Simulation summary

Q: What does DFT-r2SCAN give for Te incorporated on the B sublattice (Te_B) in AlB2-type tantalum diboride (space group P6/mmm) (sublattice concentration 1/16)?
A: The N(E) within ~0.4 eV of EF is 0.339 states/eV per atom.

Q: What does DFT-PBEsol give for tetragonal Ag3Cu2 (space group P4mm)?
A: The average volume per atom is 14.6 A^3/atom.

Q: What does DFT-HSE06 give for neutral Ga on the Al site (Ga_Al) (site 4 of 4) in triclinic Ga4Al4AsSb7 (space group P1) (pure-element reservoirs, 32-atom supercell) (remark: doubtful: it includes the strain energy of another functional's geometry)?
A: The formation enthalpy is 0.14 eV.

Q: What does DFT-PBEsol give for TiIrCoGe (space group I-4m2)?
A: The single-crystal elastic constant C44 is 73.25 GPa and the Poisson's ratio (Voigt–Reuss–Hill average) is 0.359.

Q: What does r²SCAN+SOC give for Ta3NbC2N2 (space group P-6m2) (remark: doubtful: it includes the strain energy of another functional's geometry)?
A: The heat of formation is -0.82 eV atom⁻¹.

Q: What does LMBJ give for a neutral Si self-interstitial (Si_i) in tetragonal LaSi2TaO8 (space group I-4) (supercell size: 24 atoms)?
A: The net spin magnetic moment per cell is 0.000 μ_B and the largest local spin magnetic moment μ_spin is 0.832 μ_B.

Task: estimate the DFT-r2SCAN result for cubic Zr3SnO8 (space group P-43m).
Answer: B0 228 GPa

Task: estimate the EAM (force field) result for monoclinic CoAgCu(110) surface (space group C2/m) (thickness t = 10.1 Å).
Answer: surface formation energy 1.52 J/m²

Q: What does DFT-PBEsol give for trigonal NaBa3Ru2O9 (space group P-3m1)?
A: The N(E) within ~0.4 eV of EF is 0.602 states/eV per atom.

Q: What does DFT-r2SCAN give for La12PdAuIn4 (space group P-62m)?
A: The N(E) within ~0.4 eV of EF is 1.177 states/eV per atom.

Q: What does DFT-HSE06 give for Mo incorporated on the W sublattice (Mo_W) in tetragonal Al2WO6 (space group P42/mnm) (sublattice concentration 1/4) (remark: doubtful: it includes the strain energy of another functional's geometry)?
A: The energy of substitution is 1.16 eV.

Q: What does DFT-PBEsol give for orthorhombic Mg4Ce2PtCu (space group Amm2)?
A: The heat of formation is -0.29 eV atom⁻¹.

Task: estimate the HSE12 result for tetragonal WTiO4(110) surface (space group I41md) (thickness t = 9.5 Å).
Answer: E_vac − EF 4.72 eV

Q: What does WC give for the (110) surface of Hf2FeIn (space group P4/mmm) (10.7 Å film)?
A: The E_vac − EF is 3.83 eV.

Task: estimate the r²SCAN+SOC result for tetragonal Ca5Zn4Ga(101) surface (space group P4/mmm) (thickness t = 7.1 Å).
Answer: N(E) within ~0.2 eV of EF 0.733 states/eV per atom

Task: estimate the DFT-PBEsol result for As substituting for Ir in A15 V3Ir (space group Pm-3n) (1 in 8).
Answer: N(E) within ~0.4 eV of EF 0.839 states/eV per atom

Task: estimate the DFT-PBEsol result for orthorhombic Pd5Zn2Si(100) surface (space group Pbam) (thickness t = 8.1 Å).
Answer: surface formation energy 1.63 J/m²

Q: What does PET-OMat-S (machine-learned potential) give for Cu substituting for Ni (site 2 of 2) in FeCoNiB3 (space group Cm) (1 in 6)?
A: The energy of substitution is 1.19 eV.

Q: What does SCAN give for monoclinic LaPbO2Cl(001) surface (space group P21/m) (thickness t = 15.8 Å)?
A: The ionization potential (IP) is 5.37 eV.

Task: estimate the r²SCAN+rVV10 result for perovskite NaOsO3(100) surface (thickness t = 5.4 Å).
Answer: E_vac − EF 4.80 eV

Q: What does DFT-HSE06 give for Au incorporated on the Zn sublattice (Au_Zn) in monoclinic Ba2ZnO3 (space group C2/c) (sublattice concentration 1/4)?
A: The computed widest DOS gap near the Fermi level EF is 2.345 eV, the computed occupied-unoccupied gap is 1.621 eV, the net spin magnetic moment per cell is 1 μ_B and the largest local spin magnetic moment μ_spin is 0.362 μ_B.

Task: estimate the DFT-PBEsol result for monoclinic SrPO3F (strontium monofluorophosphate) (space group P21/c).
Answer: B0 55 GPa

Task: estimate the SG4 result for Cu3Au-type Pt3In (remark: doubtful: it includes the strain energy of another functional's geometry).
Answer: heat of formation -0.37 eV atom⁻¹

Q: What does DFT-PBEsol give for trigonal MgYNi2Ga2(11-20) surface (space group P-3m1) (thickness t = 8.3 Å)?
A: The computed bandgap energy is 0.00 eV.

Task: estimate the DFT (LDA) result for a neutral In-on-Zr antisite in Zr4Au3In (space group P4/mmm) (32-atom cell).
Answer: N(E) within ~0.4 eV of EF 0.925 states/eV per atom

Task: estimate the MACE-MPA-0 (machine-learned potential) result for Au4In3Sb3 (space group P3m1).
Answer: average volume per atom 25.1 A^3/atom

Task: estimate the DFT-r2SCAN result for trigonal BaZrNb2O8(10-10) surface (space group P-3m1) (thickness t = 5.1 Å).
Answer: computed minimum direct band gap 1.681 eV

Q: What does PET-OMat-S (machine-learned potential) give for K substituting for Zr in reidite (ZrSiO4) (space group I41/a) (1 in 4)?
A: The energy of substitution is 11.98 eV.

Task: estimate the DFT-r2SCAN result for hexagonal RuSnPb7 (space group P-6).
Answer: Debye temperature from elastic constants 102.0 K

Task: estimate the rVV10 result for trigonal HgGaTeI (space group P3m1).
Answer: B0 24 GPa

Q: What does HSE06+D3 give for a nanosheet of orthorhombic At (astatine) (space group Cmce) (4 ML)?
A: The computed minimum direct band gap is 1.657 eV.

Task: estimate the DFT (LDA) result for W incorporated on the Sc sublattice (W_Sc) (next to 2 As and 3 S) in monoclinic Sc8As4S3 (space group C2/m) (sublattice concentration 1/16) (remark: doubtful: it includes the strain energy of another functional's geometry).
Answer: energy of substitution 4.40 eV